Simulation summary

compound  system  functional  nuclear quadrupole coupling constant of ¹¹B [MHz]  spin density integrated over the atom's Voronoi cell [electrons]
zinc-blende BN  missing nitrogen atom neighboring an interstitial hydrogen atom, charge +1, spin 1/2, about C3v symmetry, nucleus: B with 4 N at 1.56 Å, 3.12 Å from the atom with the most spin, mean of 3 alike  r²SCAN on HSE06 geometries  0.20  0.005